[DFT-r2SCAN] tetragonal Na₂BaLa₂Ti₄O₁₃ [#139]: crystal density = 5.19 g/cm³, E_hull (compound itself excluded from the hull) = 7 meV/atom, atomization energy per atom = 6.39 eV atom⁻¹
[r2SCAN+rVV10] tetragonal In₇AsP₆ [#119]: crystal density = 4.89 g/cm³, E_hull (compound itself excluded from the hull) = 2 meV/atom, atomization energy per atom = 3.41 eV atom⁻¹
[r2SCAN+rVV10] orthorhombic K₃Sr₁₆Sm₅As₂S₂₂ [#71]: crystal density = 4.01 g/cm³, E_hull (compound itself excluded from the hull) = 30 meV/atom
[r2SCAN+rVV10] 1T-RhTe2 [P-3m1]: crystal density = 8.26 g/cm³, E_hull (compound itself excluded from the hull) = 38 meV/atom, atomization energy per atom = 4.05 eV atom⁻¹, DOS at the Fermi level = 0.53 per eV per atom; vs measured: density = 8.26 g/cm³ (X-ray density)
[DFT-r2SCAN] monoclinic ZnIn₄As₄Te [#9]: crystal density = 5.55 g/cm³, E_hull (compound itself excluded from the hull) = 36 meV/atom, atomization energy per atom = 2.87 eV atom⁻¹
[DFT-PBEsol] tetragonal NaCu₄Cd₇ [#127]: crystal density = 8.14 g/cm³, E_hull (compound itself excluded from the hull) = 101 meV/atom, DOS at the Fermi level = 0.38 per eV per atom
[DFT-r2SCAN] monoclinic CuAl₃O₆ [#8]: crystal density = 4.15 g/cm³, E_hull (compound itself excluded from the hull) = 71 meV/atom, atomization energy per atom = 5.74 eV atom⁻¹
[DFT-r2SCAN] hexagonal GaTaTe₂ [#187]: crystal density = 8.54 g/cm³, E_hull (compound itself excluded from the hull) = 298 meV/atom, atomization energy per atom = 3.98 eV atom⁻¹, DOS at the Fermi level = 0.24 per eV per atom
[DFT-r2SCAN] cubic CaRhGe₃ [#223]: crystal density = 6.54 g/cm³, atomization energy per atom = 4.40 eV atom⁻¹, DOS at the Fermi level = 0.285 per eV per atom
[DFT-r2SCAN] tetragonal NaBeAsO₄ [#82]: crystal density = 3.37 g/cm³, E_hull (compound itself excluded from the hull) = -64 meV/atom, atomization energy per atom = 4.81 eV atom⁻¹
[DFT-r2SCAN] hexagonal BaPbSi₃O₉ [#188]: crystal density = 4.68 g/cm³, E_hull (compound itself excluded from the hull) = -3 meV/atom, atomization energy per atom = 5.85 eV atom⁻¹
[DFT-r2SCAN] LiTiTa2N4 [P-3m1]: crystal density = 9.64 g/cm³, E_hull (compound itself excluded from the hull) = 145 meV/atom, DOS at the Fermi level = 0.36 per eV per atom
[DFT-r2SCAN] rhombohedral Rb₃Tl₄I₇ [#146]: crystal density = 4.99 g/cm³, E_hull (compound itself excluded from the hull) = 4 meV/atom, atomization energy per atom = 2.55 eV atom⁻¹
[r2SCAN+rVV10] Zn2ReAs3O13 [P-3]: crystal density = 5.95 g/cm³, E_hull (compound itself excluded from the hull) = 12 meV/atom, atomization energy per atom = 4.58 eV atom⁻¹
[r2SCAN+rVV10] RhTl [P4/mmm]: crystal density = 14.59 g/cm³, E_hull (compound itself excluded from the hull) = 72 meV/atom, atomization energy per atom = 4.01 eV atom⁻¹, DOS at the Fermi level = 0.40 per eV per atom
[DFT-r2SCAN] monoclinic K₂BeSiS₄ [#5]: crystal density = 2.07 g/cm³, E_hull (compound itself excluded from the hull) = 11 meV/atom, atomization energy per atom = 4.02 eV atom⁻¹